{"compound": "RuTiScLaO6", "space_group": "#146", "method": "LDA", "remark": "doubtful: it includes the strain energy of another functional's geometry", "mixing enthalpy with respect to R3 LaScTi2O6 and R3 LaScRu2O6 [meV atom⁻¹]": -108.3}